First-principles data

NbNiCo₄ [F4̄3m] | r²SCAN+rVV10 | formation enthalpy -0.03 eV/atom
ordered Cs₀.₂₅K₀.₂₅Rb₀.₅MgAs [I4mm] | DFT (PBEsol) | bulk elastic modulus 24 GPa